Simulation summary

[Ru(NH₃)₃(H₂O)₄]⁴⁺ ion in water, capped trigonal prismatic, singlet | ωB97M-V/SMD//B3LYP-D4 with no outer waters | lowest Ru–N(ammine) Wiberg bond index: 0.56 | highest Wiberg bond order from Ru to ammonia: 0.65 | minimum ruthenium–water Wiberg bond index: 0.30 | maximum ruthenium–water bond order (Wiberg): 0.40